| Compound | Space group | Theory | Result |
|---|---|---|---|
| MgNi5Al4 | P4/mmm | r2SCAN | Drude plasma frequency 6.17 eV; root-mean-square Fermi velocity 6.18 ×10⁵ m/s; ρλ 8.28 ×10⁻¹⁶ Ω m²; minimum plasma frequency 5.67 eV; largest principal plasma frequency 6.41 eV; figure of merit ρλ along the optimal transport axis 7.58 ×10⁻¹⁶ Ω m² |
| Nb4CoGe | P4/mcc | r2SCAN | E_form -0.27 eV/atom |